{"compound": "thermal ALD of ZrAl3 from ZrF4 first and Al(C2H5)3 second, on an Al-terminated ZrAl3(110) surface with the D023 structure", "system": "doses: 10 Pa for 2 s then 100 Pa for 10 s, with 5 s purges", "method": "a mean-field microkinetic model on rev-vdW-DF2 (worse than guessing on published processes)", "remark": "this model missed its lab check; growth, off the film's composition, with solid C favoured; the co-reactant alone keeps depositing its own metal; the outcome rests on a by-product's vapour pressure, which is very unsure", "net Al atom uptake per ALD cycle at 300 °C [atoms/nm²]": 5.4, "net Zr atom uptake per ALD cycle at 300 °C [atoms/nm²]": 0.25}
{"compound": "hydrogenated amorphous silicon carbon nitride (SiCN:H) with 21 at.% H (model composition Si46N32C26H28)", "system": "reaction Si-C + H2 → Si-H + H-C of one molecule with one Si-C bond, lowest-lying among such bonds considered", "method": "r²SCAN+rVV10", "remark": "this method missed its lab check on reaction energies; the glass is a bond-switching model; this glass's gap and easiest reactions may be those of defects", "reaction energy relative to the gas-phase molecule and the pristine glass (negative = exothermic) [eV]": -1.49}
{"compound": "tetragonal Al3Ru2", "space_group": "I4/mmm, No. 139", "system": "Sn diffusion by exchange with a vacancy, initial configuration Sn on Ru site plus V(Ru), ground-state pair has Sn shifted to the Al site", "method": "RPBE on r²SCAN geometries", "remark": "not checked against measurements; the host rearranges differently round the pair and the lone vacancy", "solute–vacancy binding energy (positive = attractive) [eV]": 0.55}
{"compound": "SiH4 adsorbed on Si-terminated NbSi2(10-12) precovered with 3.9 N(CH3)2 per nm²", "system": "1.53 nm² cell", "method": "optB88-vdW//rev-vdW-DF2", "remark": "the same calculation in rev-vdW-DF2 missed its lab check on clean surfaces; the layer rearranges into a higher form than its reference, and a lower one may exist; it may split as it lands; an adsorbed state may be short-lived", "change in adsorbate binding energy from the clean surface (positive = weakened, negative = strengthened) [eV]": 0.54}
{"compound": "monoclinic ZrO2", "space_group": "P21/c", "system": "Au on Zr's site, charge +2, spin 1/2, about C1 symmetry, nucleus: O with 4 Zr at 2.16 to 2.28 Å, 2.54 Å from the atom with the most spin", "method": "HSE", "local p-channel spin population (PAW-sphere projection) [electrons]": 0.025}
{"compound": "diamond cubic Si", "space_group": "Fd-3m", "system": "Ge on Si's site next to Se on Si's site, charge +1, spin 1/2, about C3v symmetry, nucleus: Se with 3 Si at 2.49 to 2.51 Å and 1 Ge at 2.66 Å, part of the defect, 2.66 Å from the atom with the most spin", "method": "HSE", "remark": "probably depends on the cell's size; the isotropic part lacks core polarization; in a test radical the isotropic part was over 25% off the all-electron value", "isotropic ⁷⁷Se hyperfine coupling constant [MHz]": 1737, "⁷⁷Se anisotropic HFCC A_dip (A∥ = A_iso + 2A_dip) [MHz]": -3.04}
{"compound": "Pca2_1 HfO2 (111) slab in vacuum (10 cation layers)", "system": "c-axis polarization, per 45 Å² cell: 1 extra F⁻ on the positive side, 1 F in place of O on the negative side", "method": "r²SCAN+rVV10", "remark": "not checked against measurements; the k-mesh can miss a band edge", "bulk-based EA of the positively polarized surface [eV]": 3.13, "bulk-referenced electron affinity (negative polarization face) [eV]": 2.14}
{"compound": "AlN", "space_group": "P63mc", "system": "(01-12) surface, wurtzite structure, 18.3 Å slab, with a stepped cut in a cell of 6.21 × 7.96 Å at 67°, on one of the slab's two faces, for the Al atom 1.31 Å below the outermost atom", "method": "r²SCAN", "remark": "may depend on the slab's thickness", "QTAIM atomic charge [e]": 2.39, "shortest aluminum-nitrogen distance [angstrom]": 1.991}
{"compound": "reaction N2H4* → 2 NH2* on Rh(111) precovered with 2.5 Me-amd per nm²", "system": "1.57 nm² cell, Me-amd: N,N'-dimethylacetamidinate", "method": "optB88-vdW//rev-vdW-DF2", "remark": "the same calculation in rev-vdW-DF2 missed its lab check on clean surfaces' barriers; any barrier to entering the layer is left out", "E_TS relative to the gas-phase reactant [eV]": -0.79}
{"compound": "F-43m InAs with [Sn_As] = 1.1×10²¹ cm⁻³ (6.25% of As sites)", "system": "periodic doping, neutral charge state, lattice vectors held at pristine r2SCAN+rVV10 values, SOC off", "method": "TASK on r²SCAN geometries", "remark": "not checked against measurements", "free-hole-to-acceptor ratio p/N_A": 1}
{"compound": "ZrC", "space_group": "Fm-3m", "system": "Y on Zr's site, rich limits set by the pure elements or spontaneous vacancies, ignoring other compounds", "method": "RPBE on r²SCAN geometries", "remark": "not checked against measurements", "heat of solution of bulk yttrium at the Zr-rich limit [eV]": 0.80, "heat of solution of bulk yttrium at the C-rich limit [eV]": -0.07}
{"compound": "a-InGaZnO (In:Ga:Zn = 3:1:2)", "system": "In atom (bonded to 6 O; 3.26 Å from the defect) at an O vacancy holding one H (charge -1; as H on metal; the missing O was bonded to 1 In, 1 Ga and 2 Zn; nearest metals Ga at 2.0 Å, Zn at 2.1 Å, Zn at 2.1 Å, In at 2.5 Å and Ga at 3.3 Å)", "method": "r²SCAN", "remark": "such values missed their lab check, which had only other elements; a learned potential made the glass; it may ionize in a larger cell; metals trap two of the electrons, and in HSE06 such forms are almost never as stable as charge +1", "¹¹⁵In quadrupolar coupling constant C_Q [MHz]": -183, "asymmetry parameter of the nuclear quadrupole interaction": 0.85}